DFT results

AlCu₃ in Pmmn, freestanding 0.42-nm-thick (100)-oriented thin film, with the a axis shorter than b, 2 atomic layers by RPBE on rescaled r2SCAN geometries (remark: this method missed its lab check on elements' work functions) => electron work function 4.44 eV
Al₂Cu in I4/mcm, freestanding 1.12-nm-thick (101)-oriented thin film, 18 atomic layers, both faces Al-terminated and cut 0.34 Å above the next Cu layer, with 4.3 F atoms/nm² adsorbed in an ordered layer on the top face by RPBE on rescaled r2SCAN geometries (remark: this method missed its lab check on elements' work functions) => work function Φ averaged over both faces 4.87 eV
Al₃Hf in I4/mmm, free-standing [100] nanowire (d = 0.47 nm), D022 structure, 4 atoms per repeat, as Al3Hf by PBEsol on rescaled r2SCAN geometries (remark: this method missed its lab check on elements' work functions) => electron work function 3.92 eV
NbN(100), initially unterminated, after 2.6 N/nm² were exchanged for 3 F each, 0.78 nm² cell by rev-vdW-DF2//r2SCAN+rVV10 => E_vac − E_F 6.31 eV, ΔΦ relative to the unmodified surface 2.76 eV
Si₂Zr in Cmcm, free-standing [100] nanowire (d = 0.42 nm), 3 atoms per repeat, as ZrSi2 by PBEsol on rescaled r2SCAN geometries (remark: this method missed its lab check on elements' work functions) => electron work function 3.95 eV
Si₂W in I4/mmm, freestanding 3.12-nm-thick (001)-oriented thin film, 24 atomic layers, both faces Si-terminated and cut 1.29 Å above the next W layer by PBEsol on rescaled r2SCAN geometries (remark: this method missed its lab check on elements' work functions) => electron work function 4.53 eV
adlayer of PtCp on Pt(111), 1.69 nm² cell by rev-vdW-DF2 => WF at 5.3 per nm² 4.47 eV, layer-averaged Bader charge of the adsorbates at a surface density of 5.3 nm⁻² 0.03 e
Rh(111) surface carrying 24.1 adsorbed oxygen atoms per nm², with no termination before adsorption, 0.75 nm² cell by RPBE//r2SCAN+rVV10 (remark: a rebuilt layer, which a real surface needn't reach; r2SCAN+rVV10 missed its lab check on level shifts; r2SCAN+rVV10's magnetism here may be an artefact) => E_vac − E_F 5.43 eV, ΔΦ relative to the unmodified surface 0.44 eV
adlayer of chd on Al/Ru-terminated RuAl(110), 1.01 nm² cell, chd: 1,3-cyclohexadiene by rev-vdW-DF2 => WF at 3.9 per nm² 3.46 eV, layer-averaged Bader charge of the adsorbates at a surface density of 3.9 nm⁻² -0.56 e
bare ZrN(100) following bromine adsorption, 1.2 × 10¹⁴ cm⁻² Br added, 0.84 nm² cell by r2SCAN+rVV10 => E_vac − E_F 3.61 eV, ΔΦ relative to the unmodified surface 1.32 eV
W(110) surface carrying 4.7 adsorbed sulfur atoms per nm², with no termination before adsorption, 0.85 nm² cell by r2SCAN+rVV10 (remark: this method missed its lab check on level shifts) => E_vac − E_F 4.98 eV, ΔΦ relative to the unmodified surface 0.04 eV
AlIr in Pm3̄m, freestanding 5.08-nm-thick (110)-oriented thin film, 24 atomic layers by r²SCAN (remark: this method missed its lab check on elements' work functions) => electron work function 5.10 eV
Au(100) surface carrying 8.9 adsorbed iodine atoms per nm², with no termination before adsorption, 1.34 nm² cell by r2SCAN+rVV10 (remark: a rebuilt layer, which a real surface needn't reach; this method missed its lab check on level shifts) => E_vac − E_F 5.98 eV, ΔΦ relative to the unmodified surface 0.86 eV
Si₂Ta in P6₂22, free-standing [21̄1̄0] nanowire (d = 1.07 nm), 30 atoms per repeat, as Ta10Si20 by PBEsol on rescaled r2SCAN geometries (remark: this method missed its lab check on elements' work functions; partly reconstructed from the ideal cut) => electron work function 4.46 eV
WC in P-6m2, free-standing 3.03 nm thick (10-10) film, 24 atomic layers, unlike faces with the top one C-terminated by r²SCAN (remark: this method missed its lab check on elements' work functions; magnetic here, unlike the bulk, perhaps spuriously) => work function Φ averaged over both faces 5.39 eV
otherwise bare NiSi(010) slab (Pnma, with b the smallest lattice parameter) carrying 14.2 S adatoms per nm², 1.13 nm² cell by RPBE//r2SCAN+rVV10 (remark: a rebuilt layer, which a real surface needn't reach; the starting surface has a lower form) => E_vac − E_F 4.36 eV, ΔΦ relative to the unmodified surface -0.19 eV
an adlayer of CH3C on Al-terminated NiAl(100), 1.0 nm² cell by rev-vdW-DF2 => WF at 4.0 per nm² 3.81 eV, layer-averaged Bader charge of the adsorbates at a surface density of 4.0 nm⁻² -2.08 e, WF at 5.0 per nm² 3.98 eV, layer-averaged Bader charge of the adsorbates at a surface density of 5.0 nm⁻² -2.04 e, WF at 6.0 per nm² 3.92 eV, layer-averaged Bader charge of the adsorbates at a surface density of 6.0 nm⁻² -2.02 e
Al(100) surface carrying 18.9 adsorbed sulfur atoms per nm², with no termination before adsorption, 1.27 nm² cell by RPBE//r2SCAN+rVV10 (remark: a rebuilt layer, which a real surface needn't reach; r2SCAN+rVV10 missed its lab check on level shifts) => E_vac − E_F 4.54 eV, ΔΦ relative to the unmodified surface 0.30 eV
Ni₂Si in Pnma, freestanding 1.75-nm-thick (001)-oriented thin film, 30 atomic layers, both faces Ni-terminated and cut 0.64 Å above the next Si layer by r²SCAN (remark: this method missed its lab check on elements' work functions) => electron work function 4.70 eV
Al₃Ir in P6₃/mmc, free-standing [21̄1̄0] nanowire (d = 0.95 nm), 20 atoms per repeat, as Al15Ir5 by RPBE on rescaled r2SCAN geometries (remark: this method missed its lab check on elements' work functions) => electron work function 4.28 eV
Ni in Fm3̄m, freestanding 1.8-nm-thick (111)-oriented thin film, 9 atomic layers by GGA-PBEsol (remark: this method missed its lab check on elements' work functions) => electron work function 5.21 eV
RhAl in Pm-3m, free-standing 0.43 nm thick (111) film, 5 atomic layers, both faces Al-terminated by r²SCAN (remark: this method missed its lab check on elements' work functions) => electron work function 4.64 eV
NTa in Fm3̄m, freestanding 0.38-nm-thick (111)-oriented thin film, 3 atomic layers, both faces Ta-terminated by RPBE on rescaled r2SCAN geometries (remark: this method missed its lab check on elements' work functions) => electron work function 4.66 eV
adlayer of NH₃ on the Al-terminated (110) facet of ZrAl₃ in the D0₂₃ structure, 1.47 nm² cell by rev-vdW-DF2 => WF at 0.7 per nm² 3.61 eV, layer-averaged Bader charge of the adsorbates at a surface density of 0.7 nm⁻² -0.05 e, WF at 2.7 per nm² 2.33 eV, layer-averaged Bader charge of the adsorbates at a surface density of 2.7 nm⁻² -0.11 e, WF at 4.1 per nm² 2.18 eV, layer-averaged Bader charge of the adsorbates at a surface density of 4.1 nm⁻² -0.18 e